Simulation summary

rhombohedral InRu4Zr3 (No. 166); DFT-r2SCAN; magnetic moment: 0.00 μB per atom
orthorhombic Bi2Ba (No. 63); r2SCAN+rVV10; volume: 36.7 Å³ per atom
tetragonal AgPN2 (No. 122), temperature: 300; derived from AMSET without the carriers' screening of phonons (r2SCAN's bands fitted to HSE06's, with spin-orbit coupling), and from the phonons' Boltzmann equation (r2SCAN+rVV10); peak figure of merit with holes at 900 K for the lattice scaled from 300 K: 0.206
cubic AlTi3C4 (No. 221); DFT-r2SCAN; magnetic moment: 0.00 μB per atom
trigonal Ga2Mg2TeS4 (No. 164); r2SCAN+rVV10; volume: 21.9 Å³ per atom
tetragonal GaCuSiSe4 (No. 82); strained cells' stresses (r2SCAN); longitudinal modulus, as AMSET was given it: 82 GPa
rhombohedral CuTbO2 (No. 166); Boltzmann equation in r2SCAN; share of the lattice thermal conductivity that is tunnelling between modes at 300 K by the Boltzmann equation in r2SCAN: 0.69 %; ratio of the best direction's lattice thermal conductivity to the worst's at 300 K by the Boltzmann equation in r2SCAN: 1.04; lattice thermal conductivity in r2SCAN at 300 K in the worst direction: 15.7 W/(m K); mean width of the phonons, as a share of their frequency, at 300 K by the Boltzmann equation in r2SCAN: 2.05 %; mean lattice thermal conductivity at 300 K by the Boltzmann equation in r2SCAN: 15.91 W/(m K)
orthorhombic TiBi2O5 (No. 36); G0W0 with the Bethe-Salpeter equation (from r2SCAN); computed optical gap by G0W0 and the Bethe-Salpeter equation: 4.10 eV; energy of the lowest direct exciton by G0W0 and the Bethe-Salpeter equation: 4.10 eV; computed binding energy of the exciton that the optical gap counts: 0.24 eV
tetragonal K5Te3 (No. 87); r2SCAN+rVV10; bulk modulus: 18 GPa
tetragonal ScTbTe (No. 129); r2SCAN+rVV10; volume: 24.9 Å³ per atom
rhombohedral GeSiO3 (No. 148); Boltzmann equation in r2SCAN+rVV10; share of the lattice thermal conductivity that is tunnelling between modes at 300 K by the Boltzmann equation in r2SCAN: 1.14 %; mean width of the phonons, as a share of their frequency, at 300 K by the Boltzmann equation in r2SCAN: 0.98 %
orthorhombic NbLiCs2Te4 (No. 70); DFT-HSE06; computed band gap: 1.78 eV
hexagonal Pb3InZr5 (No. 193); Meep, on r2SCAN; wire-grid extinction ratio at 365 nm: 32.4 dB; wire-grid transmittance at 365 nm: 65 %
monoclinic HgCa2Se3 (No. 9); r2SCAN+rVV10; shear modulus: 5 GPa; Young's modulus: 15 GPa
orthorhombic RuSm2 (No. 62); DFT-r2SCAN; density: 8.89 g/cm³; energy above competing phases: 35 meV/atom; states at Fermi level: 0.64 per eV per atom
HgZnSe2 (P-4m2); DFT-HSE06; computed band gap: 0.91 eV